Formula; Space group; experimental value; Theory; Remark; Result
Zr4O5N2; I4cm; -; DFT-HSE06; -; "optical permittivity ε_opt 5.53; refractive index 2.35; optical anisotropy Δn 0.001; sub-gap reflectivity R 0.163; αe 18.9 Å³ per formula unit"
tetragonal tungsten trioxide; P4/ncc; WO3 (P21/c): electronic permittivity = 5 (300 K), refractive index = 2.5 (single crystal, 298 K, mean of principal indices, modified Chaulnes method), size of the birefringence = 0.42 (single crystal, 298 K, maximum birefringence, modified Chaulnes method); DFT-r2SCAN; has imaginary modes; "optical permittivity ε_opt 5.90; refractive index 2.43; optical anisotropy Δn 0.504; sub-gap reflectivity R 0.174; αe 8.02 Å³ per formula unit; ωLO,max 1039 cm^-1"
KP4N7; Pnma; -; DFT-r2SCAN; -; "optical permittivity ε_opt 3.84; ε0 − ε∞ 4.67; refractive index 1.96; optical anisotropy Δn 0.018; sub-gap reflectivity R 0.105; αe 16.4 Å³ per formula unit"
NiW3(PO4)6; P1; -; r2SCAN+U and HSE06; -; "optical permittivity ε_opt 3.48; ε0 − ε∞ 6.66; refractive index 1.86; optical anisotropy Δn 0.066; sub-gap reflectivity R 0.091; αe 50.0 Å³ per formula unit"
K₂Sm₂IrO₇; R-3c; -; DFT-HSE06; -; "optical permittivity ε_opt 4.54; refractive index 2.13; optical anisotropy Δn 0.146; sub-gap reflectivity R 0.131; αe 22.4 Å³ per formula unit"
La4O4Se2S; Amm2; -; DFT-r2SCAN; -; "optical permittivity ε_opt 6.50; ε0 − ε∞ 17.5; refractive index 2.55; optical anisotropy Δn 0.850; sub-gap reflectivity R 0.191; αe 35.2 Å³ per formula unit"
MgAlO(PO₄); P2₁/c; -; DFT-HSE06; -; "optical permittivity ε_opt 2.35; refractive index 1.53; optical anisotropy Δn 0.024; sub-gap reflectivity R 0.044; αe 7.36 Å³ per formula unit"
cadmium sulfide; P6₃mc; "CdS (greenockite, P63mc): refractive index = 2.506 (at 589 nm, anisotropic crystal); CdS (hexagonal, P63mc): size of the birefringence = 0.023 (at 589 nm); CdS (wurtzite, P63mc): electronic permittivity = 5.2 (averaged)"; DFT-HSE06; -; "optical permittivity ε_opt 5.12; refractive index 2.26; optical anisotropy Δn 0.006; sub-gap reflectivity R 0.150; αe 6.92 Å³ per formula unit"
strontium iron niobate; P2₁/c; -; r2SCAN+U and HSE06; -; "optical permittivity ε_opt 4.76; ε0 − ε∞ 41.6; refractive index 2.18; optical anisotropy Δn 0.009; sub-gap reflectivity R 0.138; αe 16.6 Å³ per formula unit"
Bi₂OS₂; P4/nmm; -; r2SCAN and r2SCAN+rVV10; -; "optical permittivity ε_opt 13.6; ε0 − ε∞ 121; refractive index 3.68; optical anisotropy Δn 1.096; sub-gap reflectivity R 0.328; αe 20.9 Å³ per formula unit"
NiRhTeO₆; P4₂nm; -; DFT-HSE06; -; "optical permittivity ε_opt 6.72; refractive index 2.59; optical anisotropy Δn 0.090; sub-gap reflectivity R 0.197; αe 15.1 Å³ per formula unit"
ZrSi₂O₆; C2/c; -; DFT-r2SCAN; -; "optical permittivity ε_opt 2.99; ε0 − ε∞ 4.41; refractive index 1.73; optical anisotropy Δn 0.057; sub-gap reflectivity R 0.071; αe 11.0 Å³ per formula unit"
Ga₂Te₂Se; Cc; -; DFT-HSE06; -; "optical permittivity ε_opt 7.78; refractive index 2.79; optical anisotropy Δn 0.127; sub-gap reflectivity R 0.223; αe 24.4 Å³ per formula unit"
AgMnAs₂O₇; C2; -; r2SCAN+U and HSE06; -; "optical permittivity ε_opt 4.14; ε0 − ε∞ 6.75; refractive index 2.03; optical anisotropy Δn 0.194; sub-gap reflectivity R 0.116; αe 16.9 Å³ per formula unit"
GaAl(BO3)2; R-3; -; DFT-HSE06; -; "optical permittivity ε_opt 3.19; refractive index 1.79; optical anisotropy Δn 0.083; sub-gap reflectivity R 0.079; αe 8.29 Å³ per formula unit"
Ba₂Cu₃O₅; Cmmm; -; r2SCAN and HSE06; -; "optical permittivity ε_opt 4.77; ε0 − ε∞ 7.33; refractive index 2.18; optical anisotropy Δn 0.522; sub-gap reflectivity R 0.138; αe 19.9 Å³ per formula unit"